Calculated properties

Ru [P63/mmc], Al-S pair (Al on Ru's site and S on Ru's site), 96-site supercell
functional: PBEsol on rescaled r2SCAN geometries
remark: not checked against measurements; the interaction reaches far, so further shells and periodic images may matter; only an order of magnitude, with no vibrational entropy
log10 of the equilibrium association constant K = [XY]/([X][Y]) in dilute solution at 100 °C (pair and free-solute concentrations per host atom): 5.1
log10 of the equilibrium association constant K = [XY]/([X][Y]) in dilute solution at 400 °C (pair and free-solute concentrations per host atom): 3.1